First-principles data

Al1 In1 O3 (C2/m) by PBE => calculated band-gap energy 2.4 eV
Sn2GeSi (P3m1), +1.5% biaxial strain in the (0001) plane, other dimensions held by PBE => lowest optical phonon frequency at Γ (imaginary shown as negative) 40.68 cm^-1